formula  space group  system  method  remark  result
2H-molybdenum ditelluride  -  iridium-for-molybdenum substitution  DD-RSH-CAM  -  nearest-neighbour Ir–Te distance, charge state +1 2.60 angstrom; distance of the Ir atom from the lattice site, charge +1 0.34 angstrom; nearest-neighbour Ir–Te distance, charge state 0 2.60 angstrom; distance of the Ir atom from the lattice site, charge 0 0.35 angstrom; nearest-neighbour Ir–Te distance, charge state -1 2.63 angstrom; distance of the Ir atom from the lattice site, charge -1 0.30 angstrom
HfZrO4  Pc  Cr on Hf's site, polar orthorhombic phase, Hf and Zr in alternate (001) planes, charge 0, spin 1, about C1 symmetry, nucleus: Cr with 6 O at 1.79 to 2.15 Å, part of the defect and with the most spin  DD-PBE0 on HSE06 geometries  transition-metal guests' couplings missed their lab check; the orbital term is left out, and may be large  ⁵³Cr isotropic hyperfine parameter a 28.5 MHz; b(⁵³Cr) (hyperfine convention A∥ = a_iso + 2b) -11.5 MHz